Simulation summary

Q: What does rev-vdW-DF2 give for Ge3Br2I4 (space group P-3m1) (+2% biaxial strain in the (0001) plane, other dimensions held)?
A: The strain energy per atom is 4.080 meV per atom and the mean in-plane normal stress in the tension-positive convention is 0.966 GPa.

Q: What does Tersoff (force field) give for Ge2Si3 (space group Imm2) (+1% uniaxial strain along [001], other dimensions held)?
A: The strain energy per atom is 0.922 meV per atom and the longitudinal stress in uniaxial tension (+) or compression (−) is 1.392 GPa.